Calculations on Mg3 Pt1 (space group P6<sub>3</sub>cm) (r2SCAN lattice parameters and atomic positions) with r2SCAN yield a mean Fermi velocity v<sub>F</sub> of 6.66 ×10⁵ m/s.